First-principles data

Task: estimate the LAK on r²SCAN geometries result for an O atom (bonded to 2 In and 1 Zn; to 2 In and 2 Zn without the defect; 3.02 Å from the defect) at an O vacancy holding two H (charge 0; as two H on metals; the missing O was bonded to 2 Ga and 2 Zn; nearest metals Ga at 1.8 Å, Zn at 2.1 Å, Ga at 2.7 Å, Zn at 2.7 Å and Zn at 3.6 Å) in reduced-density amorphous InGaZnO4 (ρ = 5.24 g cm⁻³) (remark: such values missed their lab check; a learned potential made the glass; includes a lasting rearrangement of the glass).
Answer: nuclear quadrupole coupling constant C_Q of ¹⁷O 5.52 MHz